Simulation summary

- Ti₄RuIrSi₄ [C2/m]: r2SCAN mean bond length at the Ir site for 4-fold coordination 2.355 Å, mean bond length at the Ru site for 4-fold coordination 2.336 Å
- Ca2La2IrRu3Sn4 [Fmm2]: r2SCAN mean bond length at the Ir site for 4-fold coordination 2.710 Å